Simulation summary

Task: estimate the transition-state theory on optB88-vdW//r2SCAN+rVV10 result for the reaction [C5H7O2]* + Hf(NMe2)4 → NMe2* + [C5H7O2]Hf(NMe2)3* (Hf(NMe2)4 = tetrakis(dimethylamido)hafnium) at a full inhibitor layer of acetylacetone (enol) (bound by Hacac + OH* → C5H7O2* + H2O; 3.6 per nm²) on amorphous Al2O3 surface with an OH density of 7.2 nm⁻² (1.11 nm² cell, gas at 10 Pa) (remark: not checked against measurements; a higher saddle may lie on the way; from a constrained structure, not a true saddle; one patch of a glass that a learned potential made; the slab has a lower form; with estimated vibrations).
Answer: common logarithm of the forward reaction rate coefficient (per second, from the adsorbed state) at 250 °C -1.6

Task: estimate the transition-state theory on ωB97M-V//r2SCAN+rVV10 result for the reaction benzaldehyde → C7H6O(CH3)* (in which the surface's Si-C bond parts, with what it took from the surface in brackets) on amorphous SiO2 with a methylated surface, used as a model of SiOCH, having 2.8 Si-CH3 and 1.4 OH per square nanometer (1.45 nm² cell, gas at 10 Pa) (remark: r2SCAN+rVV10 missed its lab check on sticking probabilities; a lower, reacted state exists; one patch of a glass that a learned potential made; the slab may have a lower form; with estimated vibrations).
Answer: common logarithm of the forward reaction rate coefficient (per second, from the adsorbed state) at 250 °C -18.4

Task: estimate the transition-state theory on rev-vdW-DF2//r2SCAN+rVV10 result for the reaction Ru(dmbd)(CO)3 → Ru(dmbd)(CO)3* (between the inhibitors; Ru(dmbd)(CO)3 = tricarbonyl(2,3-dimethylbutadiene)ruthenium) at a full inhibitor layer of ethanol (bound by EtOH → C2H5O* + ½ H2; 5.7 per nm²), less one molecule per cell, on bare Ru(0001) slab (1.57 nm² cell, gas at 10 Pa) (remark: not checked against measurements; from a constrained structure, not a true saddle; the inhibitors move aside, over an unknown barrier; the top may be a constrained point on the way into the layer; with estimated vibrations).
Answer: common logarithm of the forward reaction rate coefficient (per second, from the adsorbed state) at 250 °C -4.7

Task: estimate the transition-state theory on optB88-vdW//r2SCAN+rVV10 result for the reaction O-[C4H12NSi]* + Hf(MeCp)2Me(OMe) → O-Hf(MeCp)2(OMe)* + [C4H12NSi]Me (Hf(MeCp)2Me(OMe) = methoxo(methyl)bis(methylcyclopentadienyl)hafnium) at a full inhibitor layer of bis(dimethylamino)dimethylsilane (bound by SiMe2(NMe2)2 + H* → SiC4H12N* + C2H7N; 1.7 per nm²) on amorphous HfO2 surface with an OH density of 6.7 nm⁻² (1.19 nm² cell, gas at 10 Pa) (remark: not checked against measurements; from a constrained structure, not a true saddle; one patch of a glass that a learned potential made; other bonds change too; with estimated vibrations).
Answer: common logarithm of the forward reaction rate coefficient (per second, from the adsorbed state) at 250 °C -26.6

Task: estimate the transition-state theory on rev-vdW-DF2//r2SCAN+rVV10 result for the reaction Si2Cl6 → Si2Cl5* + Cl* at a full inhibitor layer of (dimethylamino)trimethylsilane (bound by SiMe3(NMe2) → SiC5H14N* + ½ H2; 2.0 per nm²) on bare W(110) slab (1.48 nm² cell, gas at 10 Pa) (remark: not checked against measurements; from a constrained structure, not a true saddle; the inhibitors move aside, over an unknown barrier; the rate leaves out the wait in a deeper state, so may be far too fast; the top may be a constrained point on the way into the layer; with estimated vibrations).
Answer: common logarithm of the forward reaction rate coefficient (per second, from the adsorbed state) at 400 °C 2.4

Q: What does transition-state theory on rev-vdW-DF2//r2SCAN+rVV10 give for the reaction [C5H4N]* + Hf(NMe2)4 → NMe2* + [C5H4N]Hf(NMe2)3* (Hf(NMe2)4 = tetrakis(dimethylamido)hafnium) at a full inhibitor layer of pyridine (bound by pyridine → C5H4N* + ½ H2; 4.7 per nm²) on bare Cu(111) slab (1.48 nm² cell, gas at 10 Pa) (remark: not checked against measurements; a surface atom is drawn up, over an unknown barrier; from a constrained structure, not a true saddle; with estimated vibrations)?
A: The common logarithm of the forward reaction rate coefficient (per second, from the adsorbed state) at 250 °C is -17.0.

Task: estimate the transition-state theory on ωB97M-V//r2SCAN+rVV10 result for the reaction [C4H9S]* + Ru(EtCp)2 → EtCp* + [C4H9S]Ru(EtCp) (Ru(EtCp)2 = bis(ethylcyclopentadienyl)ruthenium) at a full inhibitor layer of butanethiol (bound by BuSH + OH* → C4H9S* + H2O; 3.1 per nm²), less one molecule per cell, on amorphous Ta2O5 surface with an OH density of 4.7 nm⁻² (1.27 nm² cell, gas at 10 Pa) (remark: not checked against measurements; from a constrained structure, not a true saddle; one patch of a glass that a learned potential made; the products lie above the transition state; the slab has a lower form; with estimated vibrations).
Answer: common logarithm of the forward reaction rate coefficient (per second, from the adsorbed state) at 250 °C -12.0

Task: estimate the transition-state theory on rev-vdW-DF2//r2SCAN+rVV10 result for the reaction nPrCOOH → C4H7O2* + H* (by O-H scission, opening one of the surface's Si-N bonds; nPrCOOH = butanoic acid) on amorphous Si3N4 surface with 4.3 NH2 nm⁻² and 4.3 NH nm⁻² (1.16 nm² cell, gas at 10 Pa) (remark: this method missed its lab check on sticking probabilities; its edge-sharing tetrahedra may be unusually reactive; one patch of a glass that a learned potential made; the slab has a lower form; with estimated vibrations).
Answer: common logarithm of the forward reaction rate coefficient (per second, from the adsorbed state) at 250 °C 9.7